First-principles data

Calculations on one impact of a neutral 12 eV He atom on adsorbate-free buckled-dimer Si(100)-p(2×2) surface (incident along the normal, on a line that passes 1.79 Å from Si at the top and 0.84 Å from Si 1.4 Å below the top, slab at 0 K, at the moment of the greatest force on the projectile) with r2SCAN+rVV10 on r2SCAN geometries (remark: not checked against measurements; one trajectory, not a mean) yield a system potential energy measured from that of the unperturbed target and the free projectile of 5.95 eV.
Calculations on one impact of a neutral 25 eV Ar atom on fluorinated monoclinic HfO2(-111), with 18.3 F per nm² (incident along the normal, aimed at a point 0.1 Å from the middle of the widest gap between the top atoms, on a line that passes 1.73 Å from F 1.0 Å above the top and 1.85 Å from F 0.3 Å above the top, slab at 0 K, at the moment of the greatest force on the projectile) with PBEsol on r2SCAN geometries (remark: not checked against measurements; one trajectory, not a mean) yield a system potential energy measured from that of the unperturbed target and the free projectile of 17.16 eV.
Calculations on one impact of a neutral 5 eV Cl atom on bare W(110) surface (normal impact on a slab at 0 K, aimed 0.1 Å away from the topmost W, with a top W atom 0.10 Å off the incident axis and another W, 2.1 Å deep, 1.48 Å off it, taken when the force acting on the projectile is strongest) with r²SCAN (remark: not checked against measurements; one trajectory, not a mean) yield a system potential energy measured from that of the unperturbed target and the free projectile of 4.39 eV.
With r2SCAN+rVV10 on r2SCAN geometries, we obtain for one impact of a neutral 14.3 eV Xe atom on bare Pt(111) surface (incident angle 45° (0° = normal), undeflected path 1.17 Å from one Pt and 1.94 Å from a second, both in the topmost layer, sample at 0 K, frame with the highest force on the projectile) (remark: not checked against measurements; one trajectory, not a mean) a system potential energy measured from that of the unperturbed target and the free projectile of 5.61 eV.
Calculations on one impact of a neutral 56 eV Ar atom on (0001) facet of a graphite crystal (incident along the normal, aimed at a point 0.1 Å from the middle of the widest gap between the top atoms, on a line that passes 1.32 Å from C at the top and 1.36 Å from C at the top, slab at 0 K, at the moment of the greatest force on the projectile) with r2SCAN+rVV10 on r2SCAN geometries (remark: not checked against measurements; one trajectory, not a mean) yield a system potential energy measured from that of the unperturbed target and the free projectile of 22.85 eV.